DFT results

With rev-vdW-DF2, we obtain for CH₃NC(CH₃)NCHO(ads) on Cu(111) a shortest N-Cu distance (adsorbate N, surface Cu) of 2.01 angstrom, a shortest O-Cu distance (adsorbate O, surface Cu) of 2.04 angstrom, a d_max(C-N) within the adsorbate of 1.47 angstrom, a C-C bond length of the adsorbed species of 1.51 angstrom and a C–O bond distance in the adsorbate of 1.25 angstrom.